r2SCAN ΔSCF on HSE06 geometries predicts that an As atom (bonded to 2 Ga at 2.46 Å and 1 In at 2.67 Å; 2.5 Å from the defect's centre; 0.5 Å into the In0.5Ga0.5As from the interface) at a Ga dangling bond (backed by three As) (charge +1; 1.3 Å into the In0.5Ga0.5As from the interface) in a stack of Al2O3/In0.5Ga0.5As(110) (remark: atoms' shifts narrowly missed their lab check; one small model of the interface; the alloy is an ordered stand-in) has a core-level As 3d binding-energy shift (relative to the mean line inside the In0.5Ga0.5As without the defect) of 0.25 eV. r2SCAN ΔSCF gives As on Ga's site next to interstitial H in zinc-blende GaAs (F-43m) (charge -1, atom: As with 1 H at 1.57 Å and 4 As at 2.57 to 2.96 Å, part of the defect) (remark: such values missed their lab check; one k-point can split like atoms by about 0.3 eV) a core-level As 3d binding-energy shift (relative to the perfect crystal) of 0.12 eV, an initial-state part of the As 3d shift (relative to the perfect crystal) of 0.09 eV and a final-state (screening) part of the As 3d shift (relative to the perfect crystal) of 0.03 eV. r2SCAN ΔSCF predicts that Si_Ga in CuAu-I ordered In0.5Ga0.5As (In and Ga in alternate (001) planes (the real alloy is mostly random), charge +1, atom: As with 1 Si at 2.40 Å, 1 Ga at 2.53 Å and 2 In at 2.66 Å, 2.4 Å from the defect) (remark: such values missed their lab check; one k-point can split like atoms by about 0.3 eV) has a core-level As 3d binding-energy shift (relative to the perfect crystal) of 0.52 eV, an initial-state part of the As 3d shift (relative to the perfect crystal) of 0.52 eV and a final-state (screening) part of the As 3d shift (relative to the perfect crystal) of 0.00 eV. PBEsol ΔSCF on r2SCAN geometries gives the As_N-As_N complex in wurtzite GaN (P6_3mc, No. 186) (charge +2, atom: As with 4 Ga at 2.31 to 2.49 Å and 1 As at 2.55 Å, part of the defect) (remark: such values missed their lab check; less sure, as charge may have moved towards the hole) a core-level As 3d binding-energy shift (relative to As on Ga's site at charge +2) of -2.92 eV. HSE06 ΔSCF predicts that an As atom (bonded to 2 Al at 2.42 to 2.47 Å and 2 Ga at 2.55 to 2.56 Å; 0.7 Å into the GaAs from the interface) in a stack of As-terminated GaAs(001)/Al2O3 heterostructure (remark: atoms' shifts narrowly missed their lab check; one small model of the interface) has a core-level As 3d binding-energy shift (relative to the mean line inside the GaAs) of 0.31 eV. HSE06 ΔSCF on r2SCAN geometries predicts that As_B in cubic BAs (F-43m, No. 216) (charge +2, atom: As with 4 As at 2.35 Å, part of the defect) (remark: such values missed their lab check) has a core-level As 3d binding-energy shift (relative to the perfect crystal) of 1.81 eV. PBEsol ΔSCF on r2SCAN geometries gives the B_Si-As_Si complex in Si-I (charge 0, atom: As with 1 B at 2.19 Å and 3 Si at 2.44 Å, part of the defect) (remark: such values missed their lab check; one k-point can split like atoms by about 0.3 eV) a core-level As 3d binding-energy shift (relative to As on Si's site at charge +1) of -0.34 eV. PBEsol ΔSCF on r2SCAN geometries gives the B_Ge-As_Ge complex in diamond-cubic Ge (at the measured lattice, charge 0, atom: As with 1 B at 2.18 Å and 3 Ge at 2.52 Å, part of the defect) (remark: such values missed their lab check; one k-point can split like atoms by about 0.3 eV; less sure, as charge may have moved towards the hole) a core-level As 3d binding-energy shift (relative to As on Ge's site at charge +1) of -0.19 eV. PBEsol ΔSCF on r2SCAN geometries gives the N_i-As_Si complex in 4H-SiC (4H polytype, charge 0, on the Si site with 4 C at 1.89 to 1.90 Å, atom: As with 4 C at 1.88 to 1.93 Å, part of the defect) (remark: such values missed their lab check) a core-level As 3d binding-energy shift (relative to As on Si's site at charge +1) of -0.75 eV. r2SCAN ΔSCF gives As_Si in low quartz (SiO2) (charge -1, atom: As with 4 O at 1.83 to 1.94 Å, part of the defect) (remark: such values missed their lab check) a core-level As 3d binding-energy shift (relative to As on Si's site at charge +1) of -4.84 eV, an initial-state part of the As 3d shift (relative to As on Si's site at charge +1) of -5.16 eV and a final-state (screening) part of the As 3d shift (relative to As on Si's site at charge +1) of 0.32 eV.